DFT results

formula	symmetry	method	result	experiment
2H-TaTe2	P63/mmc	optB86b-vdW	ρ 9.15 g/cm3; energy relative to competing phases 37 meV/atom; density of states at the Fermi level 0.90 per eV per atom	TaTe2 (phase not stated): density = 9.4 g/cm³ (monoclinic)
Cu3FeF6	P-31m	r²SCAN	ρ 4.63 g/cm3; cohesive energy E_c 3.88 eV per atom	-
FGeN	No. 45	r2SCAN+rVV10	ρ 4.48 g/cm3; energy relative to competing phases 23 meV/atom; cohesive energy E_c 4.46 eV per atom	-
MnNbO₆Sr₂	No. 139	r²SCAN	ρ 5.55 g/cm3; cohesive energy E_c 5.99 eV per atom	-
LaLuO₃	No. 167	PBE	ρ 7.97 g/cm3; energy relative to competing phases 58 meV/atom; cohesive energy E_c 6.97 eV per atom	-
Cr₃MgS₄	No. 15	r²SCAN	ρ 3.78 g/cm3; cohesive energy E_c 4.03 eV per atom	-
BrHgI	No. 36	r²SCAN	ρ 5.75 g/cm3; energy relative to competing phases 5 meV/atom; cohesive energy E_c 1.48 eV per atom	-
MgCuGa	Cmcm	r²SCAN	ρ 5.69 g/cm3; cohesive energy E_c 3.03 eV per atom; density of states at the Fermi level 0.23 per eV per atom	-
Be₃O₅Si	No. 36	r²SCAN	ρ 2.77 g/cm3; energy relative to competing phases 35 meV/atom; cohesive energy E_c 6.33 eV per atom	-
Ag₂CrO₄	No. 70	PBE	ρ 5.25 g/cm3; energy relative to competing phases -11 meV/atom; cohesive energy E_c 4.17 eV per atom	Ag2CrO4 (Pnma): density = 5.625 g/cm³ (298 K)
H₃O₁₁V₄	No. 7	r2SCAN+U	ρ 2.78 g/cm3; energy relative to competing phases 44 meV/atom	-
F₂₇Ti₇	No. 12	r2SCAN+U	ρ 2.84 g/cm3; energy relative to competing phases 7 meV/atom	-
spinel MnSe₄Yb₂	-	r²SCAN	ρ 6.33 g/cm3; energy relative to competing phases 76 meV/atom; cohesive energy E_c 4.06 eV per atom; density of states at the Fermi level 0.96 per eV per atom	-
As₃Mn₄Rb	No. 123	r2SCAN+rVV10	ρ 4.95 g/cm3; energy relative to competing phases -52 meV/atom; cohesive energy E_c 3.54 eV per atom	-
Al₂MgO₆Ti	No. 146	r²SCAN	ρ 3.97 g/cm3; energy relative to competing phases 43 meV/atom; cohesive energy E_c 6.30 eV per atom	-
Ni₂SiZr	No. 194	PBE	ρ 7.01 g/cm3; energy relative to competing phases 54 meV/atom; cohesive energy E_c 5.81 eV per atom; density of states at the Fermi level 0.84 per eV per atom	-
NiO₅Sr₄	No. 166	r2SCAN+U	ρ 5.34 g/cm3; energy relative to competing phases 109 meV/atom	-
Ba4MnNbO9	P2	r2SCAN+U	ρ 5.72 g/cm3	-
Li4FeN2	P-1	r²SCAN	ρ 2.45 g/cm3; energy relative to competing phases 63 meV/atom; cohesive energy E_c 3.36 eV per atom	-
Ge₂Sc₃Y	No. 129	r²SCAN	ρ 4.63 g/cm3; energy relative to competing phases 37 meV/atom; cohesive energy E_c 4.79 eV per atom; density of states at the Fermi level 0.63 per eV per atom	-
AuLaO	No. 129	PBE	ρ 9.28 g/cm3; energy relative to competing phases -18 meV/atom; cohesive energy E_c 5.69 eV per atom	-
CdHf₄In₂	No. 65	r²SCAN	ρ 11.76 g/cm3; energy relative to competing phases 37 meV/atom; cohesive energy E_c 4.63 eV per atom; density of states at the Fermi level 0.59 per eV per atom	-
F₈PaSc	No. 124	r2SCAN+rVV10	ρ 5.97 g/cm3; energy relative to competing phases 18 meV/atom; cohesive energy E_c 5.93 eV per atom	-
La₂NiO₆Ti	No. 14	r2SCAN+U	ρ 6.54 g/cm3; energy relative to competing phases 25 meV/atom	-